Calculated properties

- 4H-SiC (P63mc), O on C's site next to a vacancy of C, 4H polytype, charge -1, spin 1/2, on the hexagonal site of C and the quasi-cubic site of C, about Cs symmetry, nucleus: C with 4 Si at 1.86 to 1.93 Å, 3.91 Å from the atom with the most spin: HSE06 isotropic ¹³C hyperfine coupling a 13.9 MHz, axial ¹³C hyperfine coupling b (A∥ = a + 2b) -0.14 MHz, net spin on the atom (in its Voronoi cell) 0.003 electrons, net s spin on the atom (in its PAW sphere) 0.002 electrons